DFT results

Q: What does transition-state theory on PBEsol with r2SCAN+rVV10's prefactor give for Ti₁ on 1.5% biaxially strained (tensile) monolayer WSe₂ (remark: the same calculation in r2SCAN+rVV10 missed its lab check on barriers; a closer site of lower spin may have been missed)?
A: The rate per path of hopping in the easiest direction (25 °C) is 650 s⁻¹, the rate per path of hopping in the easiest direction (100 °C) is 81000 s⁻¹, the rate per path of hopping in the easiest direction (250 °C) is 2e+07 s⁻¹ and the rate per path of hopping in the easiest direction (400 °C) is 4.2e+08 s⁻¹.

Task: estimate the transition-state theory on r2SCAN+rVV10 result for an isolated Si adatom on Rh(100) (remark: this method missed its lab check on barriers; the program warned about an electronic state).
Answer: rate per path of hopping in the easiest direction (25 °C) 8.6e-11 s⁻¹, rate per path of hopping in the easiest direction (100 °C) 3.6e-06 s⁻¹, rate per path of hopping in the easiest direction (250 °C) 0.66 s⁻¹ and rate per path of hopping in the easiest direction (400 °C) 550 s⁻¹

Q: What does transition-state theory on r2SCAN+rVV10 give for a single Pd adatom on W(100) (remark: this method missed its lab check on barriers; the slab's magnetism may be an artefact)?
A: The rate per path of hopping in the easiest direction (25 °C) is 1.7 s⁻¹, the rate per path of hopping in the easiest direction (100 °C) is 450 s⁻¹, the rate per path of hopping in the easiest direction (250 °C) is 260000 s⁻¹ and the rate per path of hopping in the easiest direction (400 °C) is 8.8e+06 s⁻¹.

Q: What does transition-state theory on r2SCAN+rVV10 give for a single Pt adatom on Mo(110) under 1.5% of biaxial compression (remark: not checked against measurements)?
A: The rate per path of hopping in the easiest direction (25 °C) is 100 s⁻¹, the rate per path of hopping in the easiest direction (100 °C) is 10000 s⁻¹, the rate per path of hopping in the easiest direction (250 °C) is 2.1e+06 s⁻¹ and the rate per path of hopping in the easiest direction (400 °C) is 3.9e+07 s⁻¹.

Task: estimate the transition-state theory on r2SCAN+rVV10 result for an isolated S adatom on Zr(0001) (remark: this method missed its lab check on barriers; the slab's magnetism may be an artefact; the prefactor is assumed, and may be tenfold off).
Answer: rate per path of hopping in the easiest direction (25 °C) 8.7e+08 s⁻¹, rate per path of hopping in the easiest direction (100 °C) 6.5e+09 s⁻¹, rate per path of hopping in the easiest direction (250 °C) 6.9e+10 s⁻¹ and rate per path of hopping in the easiest direction (400 °C) 2.8e+11 s⁻¹

Q: What does transition-state theory on r2SCAN+rVV10 with PBEsol's prefactor give for an isolated W adatom on 2 ML of pseudomorphic Rh on Ir(111) (remark: not checked against measurements; the slab's magnetism may be an artefact; the added element's arrangement is assumed)?
A: The rate per path of hopping in the easiest direction (25 °C) is 3800 s⁻¹, the rate per path of hopping in the easiest direction (100 °C) is 230000 s⁻¹, the rate per path of hopping in the easiest direction (250 °C) is 2.5e+07 s⁻¹ and the rate per path of hopping in the easiest direction (400 °C) is 3.3e+08 s⁻¹.

Q: What does transition-state theory on HSE06//r2SCAN+rVV10 give for a single P adatom on monolayer h-BN (remark: the same calculation in r2SCAN+rVV10 missed its lab check on barriers; functionals disagree on its spin; the prefactor is assumed, and may be tenfold off; only a scale, as the barrier is under 3 kT)?
A: The rate per path of hopping in the easiest direction (25 °C) is 5.5e+12 s⁻¹, the rate per path of hopping in the easiest direction (100 °C) is 7.1e+12 s⁻¹, the rate per path of hopping in the easiest direction (250 °C) is 1e+13 s⁻¹ and the rate per path of hopping in the easiest direction (400 °C) is 1.3e+13 s⁻¹.

Task: estimate the transition-state theory on r2SCAN+rVV10 result for a single Co adatom on the Cu(111) surface whose outermost layer is one-quarter Sn (remark: not checked against measurements; the added element's arrangement is assumed).
Answer: rate per path of hopping in the easiest direction (25 °C) 25000 s⁻¹, rate per path of hopping in the easiest direction (100 °C) 1.1e+06 s⁻¹, rate per path of hopping in the easiest direction (250 °C) 7.4e+07 s⁻¹ and rate per path of hopping in the easiest direction (400 °C) 7.8e+08 s⁻¹

Q: What does transition-state theory on PBEsol with r2SCAN+rVV10's prefactor give for a single V adatom on Al(111) (remark: the same calculation in r2SCAN+rVV10 missed its lab check on barriers; only a scale, as the barrier is under 3 kT)?
A: The rate per path of hopping in the easiest direction (250 °C) is 2.2e+11 s⁻¹ and the rate per path of hopping in the easiest direction (400 °C) is 3.7e+11 s⁻¹.

Task: estimate the transition-state theory on PBEsol with r2SCAN+rVV10's prefactor result for an isolated Hf adatom on Re(0001) (remark: the same calculation in r2SCAN+rVV10 missed its lab check on barriers).
Answer: rate per path of hopping in the easiest direction (25 °C) 5.7e+07 s⁻¹, rate per path of hopping in the easiest direction (100 °C) 4.5e+08 s⁻¹, rate per path of hopping in the easiest direction (250 °C) 4.6e+09 s⁻¹ and rate per path of hopping in the easiest direction (400 °C) 1.7e+10 s⁻¹

Task: estimate the transition-state theory on rev-vdW-DF2 with r2SCAN+rVV10's prefactor result for a single Ga atom adsorbed on Si(111) with a monolayer of H (one atop each top-layer Si atom) (remark: the same calculation in r2SCAN+rVV10 missed its lab check on barriers; only a scale, as the barrier is under 3 kT).
Answer: rate per path of hopping in the easiest direction (100 °C) 1.2e+11 s⁻¹, rate per path of hopping in the easiest direction (250 °C) 2.5e+11 s⁻¹ and rate per path of hopping in the easiest direction (400 °C) 3.9e+11 s⁻¹

Q: What does transition-state theory on rev-vdW-DF2 with r2SCAN+rVV10's prefactor give for an isolated In atom on Ru(0001) precovered with 1 ML of fcc-site H (remark: the same calculation in r2SCAN+rVV10 missed its lab check on barriers; only a scale, as the barrier is under 3 kT)?
A: The rate per path of hopping in the easiest direction (25 °C) is 9.5e+10 s⁻¹, the rate per path of hopping in the easiest direction (100 °C) is 1.6e+11 s⁻¹, the rate per path of hopping in the easiest direction (250 °C) is 2.8e+11 s⁻¹ and the rate per path of hopping in the easiest direction (400 °C) is 3.8e+11 s⁻¹.

Q: What does transition-state theory on r2SCAN+rVV10 with PBEsol's prefactor give for a single Ti adatom on Pt(111) under 1.5% of biaxial tension (remark: not checked against measurements; the slab's magnetism may be an artefact)?
A: The rate per path of hopping in the easiest direction (25 °C) is 6.1e+07 s⁻¹, the rate per path of hopping in the easiest direction (100 °C) is 5.7e+08 s⁻¹, the rate per path of hopping in the easiest direction (250 °C) is 7.3e+09 s⁻¹ and the rate per path of hopping in the easiest direction (400 °C) is 3e+10 s⁻¹.

Task: estimate the transition-state theory on RPBE with r2SCAN+rVV10's prefactor result for an isolated V adatom on Au(100) (remark: the same calculation in r2SCAN+rVV10 missed its lab check on barriers).
Answer: rate per path of hopping in the easiest direction (25 °C) 0.013 s⁻¹, rate per path of hopping in the easiest direction (100 °C) 12 s⁻¹, rate per path of hopping in the easiest direction (250 °C) 26000 s⁻¹ and rate per path of hopping in the easiest direction (400 °C) 1.8e+06 s⁻¹

Task: estimate the transition-state theory on r2SCAN+rVV10 with PBEsol's prefactor result for an isolated W adatom on Pd(100) (remark: this method missed its lab check on barriers; the adatom is metastable, as it's lower once it enters or rearranges the surface; the slab's magnetism may be an artefact).
Answer: rate per path of hopping in the easiest direction (25 °C) 3.6e-25 s⁻¹, rate per path of hopping in the easiest direction (100 °C) 1e-17 s⁻¹, rate per path of hopping in the easiest direction (250 °C) 3e-09 s⁻¹ and rate per path of hopping in the easiest direction (400 °C) 0.00015 s⁻¹

Task: estimate the transition-state theory on rev-vdW-DF2 result for the P monomer on monolayer WS₂ (remark: the same calculation in r2SCAN+rVV10 missed its lab check on barriers; the search for paths was incomplete; a saddle lies slightly off the traced path; assumes that the spin changes freely along the path; the prefactor is assumed, and may be tenfold off).
Answer: rate per path of hopping in the easiest direction (25 °C) 16000 s⁻¹, rate per path of hopping in the easiest direction (100 °C) 1.1e+06 s⁻¹, rate per path of hopping in the easiest direction (250 °C) 1.4e+08 s⁻¹ and rate per path of hopping in the easiest direction (400 °C) 2.2e+09 s⁻¹

Q: What does transition-state theory on RPBE with rev-vdW-DF2's prefactor give for a Pd adatom on bare RuAl(110) (remark: the same calculation in r2SCAN+rVV10 missed its lab check on barriers)?
A: The rate per path of hopping in the easiest direction (25 °C) is 170000 s⁻¹, the rate per path of hopping in the easiest direction (100 °C) is 4.5e+06 s⁻¹, the rate per path of hopping in the easiest direction (250 °C) is 1.9e+08 s⁻¹ and the rate per path of hopping in the easiest direction (400 °C) is 1.6e+09 s⁻¹.

Task: estimate the transition-state theory on r2SCAN+rVV10 result for a single Ga adatom on monolayer 1T-HfS2 (remark: this method missed its lab check on barriers; may depend on the cell and k-mesh).
Answer: rate per path of hopping in the easiest direction (25 °C) 1.3e+10 s⁻¹ and rate per path of hopping in the easiest direction (100 °C) 3.3e+10 s⁻¹

Task: estimate the transition-state theory on PBEsol with r2SCAN+rVV10's prefactor result for a single Sn adatom on monolayer 1T-PtSe2 (remark: the same calculation in r2SCAN+rVV10 missed its lab check on barriers).
Answer: rate per path of hopping in the easiest direction (25 °C) 7.4e+08 s⁻¹, rate per path of hopping in the easiest direction (100 °C) 3.6e+09 s⁻¹, rate per path of hopping in the easiest direction (250 °C) 2.2e+10 s⁻¹ and rate per path of hopping in the easiest direction (400 °C) 5.9e+10 s⁻¹

Q: What does transition-state theory on rev-vdW-DF2 with r2SCAN+rVV10's prefactor give for a single Re adatom on clean NiSi(010) (Pnma setting with b as the shortest axis) (remark: the same calculation in r2SCAN+rVV10 missed its lab check on barriers; probably depends on the cell's size; the thin slab distorts; the surface is metastable, as it has a lower form)?
A: The rate per path of hopping in the easiest direction (25 °C) is 1.5e-30 s⁻¹, the rate per path of hopping in the easiest direction (100 °C) is 5.6e-22 s⁻¹, the rate per path of hopping in the easiest direction (250 °C) is 3.3e-12 s⁻¹ and the rate per path of hopping in the easiest direction (400 °C) is 8.5e-07 s⁻¹.

Q: What does transition-state theory on PBEsol give for an individual Re adatom on monolayer graphene (remark: the same calculation in r2SCAN+rVV10 missed its lab check on barriers; assumes that the spin changes freely along the path; functionals disagree on its spin; the prefactor is assumed, and may be tenfold off)?
A: The rate per path of hopping in the easiest direction (25 °C) is 10000 s⁻¹, the rate per path of hopping in the easiest direction (100 °C) is 740000 s⁻¹, the rate per path of hopping in the easiest direction (250 °C) is 1.1e+08 s⁻¹ and the rate per path of hopping in the easiest direction (400 °C) is 1.8e+09 s⁻¹.

Q: What does transition-state theory on rev-vdW-DF2 give for a single Fe adatom on bare tetragonal W2N(001), of the β-Mo2N type (remark: the same calculation in r2SCAN+rVV10 missed its lab check on barriers; the adatom is metastable, as it's lower once it enters or rearranges the surface; the surface is metastable, as it has a lower form)?
A: The rate per path of hopping in the easiest direction (25 °C) is 0.00014 s⁻¹, the rate per path of hopping in the easiest direction (100 °C) is 0.29 s⁻¹, the rate per path of hopping in the easiest direction (250 °C) is 1700 s⁻¹ and the rate per path of hopping in the easiest direction (400 °C) is 210000 s⁻¹.

Task: estimate the transition-state theory on rev-vdW-DF2 with r2SCAN+rVV10's prefactor result for a Ti adatom on bare MgO(100) (remark: the same calculation in r2SCAN+rVV10 missed its lab check on barriers).
Answer: rate per path of hopping in the easiest direction (25 °C) 2.7 s⁻¹, rate per path of hopping in the easiest direction (100 °C) 520 s⁻¹, rate per path of hopping in the easiest direction (250 °C) 210000 s⁻¹ and rate per path of hopping in the easiest direction (400 °C) 5.8e+06 s⁻¹

Task: estimate the transition-state theory on RPBE with r2SCAN+rVV10's prefactor result for an isolated Ge adatom on Ag(100) (remark: the same calculation in r2SCAN+rVV10 missed its lab check on barriers).
Answer: rate per path of hopping in the easiest direction (25 °C) 19 s⁻¹, rate per path of hopping in the easiest direction (100 °C) 3500 s⁻¹, rate per path of hopping in the easiest direction (250 °C) 1.3e+06 s⁻¹ and rate per path of hopping in the easiest direction (400 °C) 3.4e+07 s⁻¹